Computed values

According to PET-OMat-S (machine-learned potential), Mn_Mg (site 2 of 4) in CuGaMg6 (#38) (substitution level 1/24) has a substitution energy of 0.5 eV. According to GAM, Co_Ru (13-fold site) in MoRu3Si2 (#123) (substitution level 1/12) (remark: doubtful: it includes the strain energy of another functional's geometry) has a substitution energy of 0.7 eV. At the mBEEF level, Cd_V in CaO4V2 (#63) (substitution level 1/12) (remark: doubtful: it includes the strain energy of another functional's geometry) shows a substitution energy of 3.1 eV. At the optB88-vdW level, Si_Al (site 1 of 3) in Al3In3NP5 (#156) (substitution level 1/9) (remark: doubtful: it includes the strain energy of another functional's geometry) shows a substitution energy of 1.5 eV.